First-principles data

- a-InGaZnO (In:Ga:Zn = 1:4:1), O atom (bonded to 1 In, 1 Ga and 2 Zn; 2.84 Å from the defect) at an O vacancy holding two H (charge 0; as two H on metals; the missing O was bonded to 1 In, 1 Ga and 1 Zn; nearest metals Zn at 2.1 Å, Ga at 2.2 Å, In at 2.6 Å, Ga at 2.8 Å and Zn at 3.1 Å): r2SCAN (remark: such values missed their lab check; a learned potential made the glass) C_Q(¹⁷O) 1.89 MHz, asymmetry η_Q of the quadrupole coupling tensor 0.81
- ScF3(100) at its fivefold site, reaction Sc* + CH3CN(g) → Sc(CH3CN)* at a top Sc atom (originally bonded to 5 F), 1.62 nm² cell: HSE06-D3(BJ)//r²SCAN+rVV10 (remark: not checked against measurements; includes a rearrangement of the surface) ΔE_uptake of the ligand -1.51 eV
- InGaZnO4 in a low-density amorphous state at 4.75 g/cm³, O atom (neighbours Zn at 1.92 Å (which has 4 O), In at 2.04 Å (4 O), In at 2.11 Å (5 O); 3.0 Å from the defect) at an O vacancy (charge 0; the missing O was bonded to 2 In and 1 Ga; nearest metals Ga at 1.6 Å, In at 1.8 Å, In at 2.4 Å, Ga at 3.4 Å and In at 3.6 Å), 1 eV broadening, energy scale calibrated to ZnO's measured peak: LAK with a full core hole on r²SCAN geometries (remark: such values missed their lab check; a learned potential made the glass) O K-edge absorption onset at a cross section of 0.25 Mb 531.08 eV, E_centroid (O K-edge XAS, 528–548 eV) 538.12 eV, oxygen K-edge absorption peak energy (1st of 3 peaks) 533.8 eV, absorption peak position E_peak at the O K edge (peak 2 of 3) 538.4 eV, hν at O K-edge XAS peak 3 of 3 545.8 eV
- polar o-phase (Pca21) ZrO2 (111) layer between two grounded Cr (111) contacts, 6 cation planes thick, bcc Cr strained to fit the film, abrupt single-domain model, polarization counted from cubic fluorite: LDA on r²SCAN+rVV10 geometries (remark: the same calculation in HSE06 missed its lab check; the electrode is strained by up to 6.5%; an electrode reconstructed; sensitive to spin) electron injection barrier at the electrode from which the polarization points away 0.75 eV, electron barrier height for polarization directed toward the interface 1.07 eV, Schottky barrier for holes Φ_Bp (P away from the contact) 3.04 eV, hole barrier Φ_h at the interface with positive bound polarization charge 2.73 eV
- amorphous SiO2 with an areal fluorine density of 4.1 atoms/nm², etch step (*O)SiF3 + ClF3(g) → *OClF2 + SiF4(g) (ClF3 breaking the last Si-O back bond; once the site has reacted with 2 HF), at the Si that starts bonded to F at 1.56, F at 1.57, F at 1.57 and O at 1.60 Å, whose 1.60 Å bond breaks, 1.45 nm² cell: HSE06-D3(BJ)//r²SCAN+rVV10 with a ωB97M-V cluster correction (remark: not checked against measurements; a better way to the gas may need less; one patch of a glass that a learned potential made; one site of one small amorphous model; the surface is metastable, as it has a lower form) desorption energy of the gas-phase product 0.38 eV
- WC in P-6m2, no. 187, freestanding 1.28 nm (0001) film, 9 atomic layers, both faces W-terminated, with 6.8 F atoms/nm² adsorbed in an ordered layer on the top face, 300 K, current along [1-100]: RPBE on rescaled r²SCAN geometries (remark: not checked against measurements) ballistic conductance per unit width G/W 5.85 G₀/nm, conductance per unit cross-section in the ballistic limit 0.352 ×10¹⁵ S/m², ballistic conductance per unit area normalised by its bulk value 1.28, CRTA conductivity divided by the bulk value at identical τ 1.14, ballistic conductance ratio G/G_clean (same crystallographic direction) 0.879
- cubic BAs in F-43m, Si on B's site next to a vacancy of B, in the lowest form on its migration path: PBEsol (remark: not checked against measurements) lowest principal value of the elastic dipole tensor for q = -2, E_F = E_VBM (positive = expansive) 6.9 eV, elastic dipole tensor, middle principal component, q = -2, E_F at VBM, positive if the defect expands the lattice 9.2 eV, largest elastic dipole eigenvalue at charge -2, Fermi energy at the valence-band maximum (positive if the lattice expands) 9.5 eV
- monoclinic HfO2, complex formed by a substitutional calcium impurity at the hafnium site and an oxygen-site vacancy, charge -1, spin 1/2, on the O site with 3 Hf at a mean 2.08 Å, about C1 symmetry, nucleus: Hf with 6 O at 2.04 to 2.23 Å, 3.44 Å from the atom with the most spin: DD-PBE0 on HSE06 geometries (remark: hardly checked against measurements for such a metal; the orbital term is left out, and may be large; the isotropic part lacks core polarization) Hf-177 isotropic HFCC 106 MHz, axial part (A∥ − A_iso)/2 of the ¹⁷⁷Hf hyperfine tensor 11.1 MHz
- Sn adatom on Cu(111): transition-state theory on r²SCAN+rVV10 (remark: this method missed its lab check on barriers; only a scale, as the barrier is under 3 kT) jump rate per path along the easiest diffusion direction at 25 °C 1.9e+11 s⁻¹, jump rate per path along the easiest diffusion direction at 100 °C 2.7e+11 s⁻¹, jump rate per path along the easiest diffusion direction at 250 °C 4.2e+11 s⁻¹, jump rate per path along the easiest diffusion direction at 400 °C 5.2e+11 s⁻¹
- gas-phase protolysis TiCpCl3 + HCl → TiCl4 + CpH: transition-state theory with Eckart tunneling on ωB97M-V//ωB97X-D3(BJ) (remark: this method missed its lab check on rates) high-pressure-limit log₁₀(reaction efficiency per collision) at 100 °C -26.5, high-pressure-limit log₁₀(reaction efficiency per collision) at 200 °C -22.0, high-pressure-limit log₁₀(reaction efficiency per collision) at 300 °C -18.9, high-pressure-limit log₁₀(reaction efficiency per collision) at 400 °C -16.8
- amorphous Ga-Zn-O with Ga:Zn = 2:1, H atom (neighbours Zn at 1.66 Å (which has 3 O), Ga at 1.83 Å (4 O); nearest O at 2.40 and 2.54 Å) at an O vacancy holding one H (charge 0; as H on metal; the missing O was bonded to 2 Ga and 2 Zn; nearest metals Zn at 1.9 Å, Ga at 2.0 Å, Zn at 2.4 Å, Ga at 2.4 Å and Zn at 3.4 Å): LAK on r²SCAN geometries (remark: a learned potential made the glass; it may ionize in a larger cell; this form is never the stable one in HSE06) spin-up minus spin-down s-electron count in the atomic PAW sphere 0.015 electrons
- polar orthorhombic ZrO2 (space group Pca2_1) with 6.25% of the cations replaced by V and 3.12% of the anions replaced by N, stress-free, one quasi-random Zr30V2O62N2 cell: LDA average clamped static dielectric constant 27.5, ε_11^S (static, a = long axis) 23.0, κ along b (static, fixed strain) 29.0, low-frequency dielectric constant along [001], the polar axis, at constant strain 30.5